Simulation summary

With HSE06 hybrid DFT, we obtain for LaYO3 (lanthanum yttrium oxide) (#156) (-2.25% isotropic strain within the (0001) plane) a calculated band gap E_g of 5.62 eV.
With HSE06 hybrid DFT, we obtain for ordered CdS0.25Te0.375Se0.375 (#1) a calculated band gap E_g of 1.58 eV.
With HSE06 hybrid DFT, we obtain for L12 titanium trialuminide (uniaxial strain ε = +1% along [110]) a calculated band gap E_g of 0.00 eV. As measured, unstrained TiAl3 (phase not stated) has a band gap of 0 eV (metallic, no gap).
With DD-RSH-CAM, we obtain for Bi4Se3O4 (#38) (-1.2% isotropic strain within the (010) plane) a calculated band gap E_g of 1.20 eV.
Calculations on YAlO3 (Pnma) with HSE06 hybrid DFT yield a calculated band gap E_g of 7.44 eV.
Calculations on GeZr3O8 (#121) with r²SCANh yield a calculated band gap E_g of 5.49 eV.
With GGA-PBEsol, we obtain for Ga9NAs8 (#157) (+1.6% isotropic strain within the (10-10) plane) a calculated band gap E_g of 0.00 eV.
With HSE06 hybrid DFT, we obtain for B11 TiAg (#129) (shear strain of +1.2% between the [100] and [001] directions) a calculated band gap E_g of 0.00 eV.
Calculations on PbSe2 (Fd-3m) with HSE06 hybrid DFT (remark: doubtful) yield a calculated band gap E_g of 0.26 eV.
Calculations on InAl2NP2 (P3m1) with HSE06 hybrid DFT yield a calculated band gap E_g of 0.84 eV.
With DFT-LDA, we obtain for intermetallic CdHfZn4 (#191) a calculated band gap E_g of 0.00 eV.
Calculations on ordered Ba0.25Sr0.5Ca0.25Se (#65) (+1.5% (010) biaxial strain, out-of-plane dimension fixed) with TPSSh yield a calculated band gap E_g of 2.79 eV.
With HSE06 hybrid DFT, we obtain for scandium indium gallium nitride (ScInGaN3) (#156) a calculated band gap E_g of 2.80 eV.
With DD-RSH-CAM, we obtain for ordered Sr0.75Ba0.25S (#221) a calculated band gap E_g of 4.09 eV.
With r2SCAN meta-GGA, we obtain for ordered GaP0.6Sb0.4 (#119) a calculated band gap E_g of 0.64 eV.
With HSE06 hybrid DFT, we obtain for MgCd2O3 (Cc) a calculated band gap E_g of 2.01 eV.
Calculations on zinc gallium bismuth oxide (Zn2GaBiO6) (#146) with GW (G0W0@HSE06) yield a calculated band gap E_g of 2.32 eV.
Calculations on LiO2Cl (C2/c) with HSE06 hybrid DFT yield a calculated band gap E_g of 4.12 eV.
With HSE06 hybrid DFT, we obtain for magnesium vanadium oxide (MgVO3) (#63) (+0.8% isotropic strain within the (100) plane) a calculated band gap E_g of 4.02 eV.
With HSE06 hybrid DFT, we obtain for Y2ScRh3Ni3In3 (#44) (-0.5% isotropic strain within the (010) plane) a calculated band gap E_g of 0.00 eV.
With evGW@r²SCAN, we obtain for ordered HgBeS0.5Se1.5 (#156) (in the Cd2Be2SSe3 lattice) a calculated band gap E_g of 1.00 eV.
With r2SCAN meta-GGA, we obtain for BaSr2Te3 (P-3m1) a calculated band gap E_g of 2.05 eV.
With HLE17, we obtain for scandium indium niobium sulfide (ScInNb2S8) (#3) a calculated band gap E_g of 0.49 eV.
Calculations on titanium niobium germanide (TiNbGe) (#139) with optB86b-vdW yield a calculated band gap E_g of 0.00 eV.